Crystal  System  Theory  Length of the P-H bond being cleaved [angstrom]  MBO of the breaking P–H bond  r(Rh–P) for the bond being formed [angstrom]  BO_Mayer(Rh–P) of the forming bond  r(Rh–H) for the bond being formed [angstrom]  BO_Mayer(Rh–H) of the forming bond
the transition state of the gas-phase oxidative addition RhCl(CO) + PH3 → RhH(PH2)Cl(CO)  triplet path  ωB97X-D3(BJ)  2.13  0.19  2.19  1.15  1.57  0.73